DFT results

[r²SCAN+rVV10] AuSrSb (space group P-6m2, #187): formation energy per atom = -0.96 eV per atom
[r²SCAN+U+rVV10] CuFeO(OH)2F (space group P21/m): formation energy per atom = -1.37 eV per atom
[r²SCAN+U] NiTeO3 (space group Pnma): formation energy per atom = -1.18 eV per atom
[DFT-r2SCAN] W₄Ge₃ (space group P4/nmm, #129): formation energy per atom = 0.10 eV per atom
[DFT-r2SCAN] Ga₂Mg₂O₅ (space group C2/m, #12), nonmagnetic calculation: formation energy per atom = -2.47 eV per atom
[r²SCAN+rVV10] Pd₅Cu₄Te₈ (space group R3m, #160), nonmagnetic calculation: formation energy per atom = -0.17 eV per atom
[r²SCAN+rVV10] MoSn3As6 (space group Cmmm): formation energy per atom = -0.09 eV per atom
[r²SCAN+rVV10] Pt3GeSe5 (space group Pnma): formation energy per atom = -0.47 eV per atom
[DFT-r2SCAN] RuAu₂O₅ (space group Pmmm, #47): formation energy per atom = -0.37 eV per atom
[DFT-r2SCAN] Cu₂Mn₃Y (space group P6/mmm, #191): formation energy per atom = -0.09 eV per atom
[r²SCAN+U+rVV10] TeSO₆ (space group P-1, #2): formation energy per atom = -1.09 eV per atom
[DFT-r2SCAN] ZrAgNS (space group Pmmn, #59): formation energy per atom = -1.23 eV per atom
[r²SCAN+U] FeZrO4 (space group P21/c): formation energy per atom = -2.44 eV per atom
[DFT-r2SCAN] ordered Ta₀.₅Nb₀.₅C (space group R-3m, #166): formation energy per atom = -0.67 eV per atom
[r²SCAN+rVV10] Ag5S3 (space group C2): formation energy per atom = -0.09 eV per atom
[DFT-r2SCAN] ZrZnBa₂S₅ (space group Pca2₁, #29), nonmagnetic calculation: formation energy per atom = -1.92 eV per atom
[DFT-r2SCAN] RhCu₂O₂F (space group Pnma, #62): formation energy per atom = -0.94 eV per atom
[DFT-r2SCAN] Ru₄Co₃KO₁₂ (space group P-1, #2): formation energy per atom = -1.15 eV per atom
[DFT-r2SCAN] Ti₄Rb₃F₁₆ (space group P-4m2, #115): formation energy per atom = -3.58 eV per atom
[DFT-r2SCAN] CuBa₄N₃ (space group C2/m, #12): formation energy per atom = -0.50 eV per atom
[r²SCAN+rVV10] Al₄As₂Se₃ (space group C2, #5): formation energy per atom = -0.81 eV per atom
[DFT-r2SCAN] Hf3WN6 (space group Ia-3), no spin: formation energy per atom = -1.44 eV per atom
[r²SCAN+rVV10] Mg2MoSe3 (space group P-1): formation energy per atom = -1.11 eV per atom
[r²SCAN+rVV10] Sn₅Te₄ (space group P-43m, #215): formation energy per atom = -0.06 eV per atom
[DFT-r2SCAN] ordered K₀.₇₅Li₀.₂₅Ge (space group Pnma, #62): formation energy per atom = -0.33 eV per atom
[DFT-r2SCAN] Cu₂Mn₅LiKAs₅ (space group P-4m2, #115): formation energy per atom = -0.46 eV per atom
[r²SCAN+rVV10] FeHg₂AgTe₄ (space group I-42m, #121): formation energy per atom = -0.08 eV per atom
[r²SCAN+U+rVV10] TiSbO₂ (space group Cmc2₁, #36): formation energy per atom = -2.42 eV per atom
[DFT-r2SCAN] Sc2CS (space group R-3m): formation energy per atom = -1.55 eV per atom
[DFT-r2SCAN] Rb2ThIrO6 (space group Fm-3m): formation energy per atom = -2.11 eV per atom
[r²SCAN+rVV10] AlC (space group R-3m, #166): formation energy per atom = -0.13 eV per atom
[r²SCAN+rVV10] BiAl3Te3 (space group Cm): formation energy per atom = -0.37 eV per atom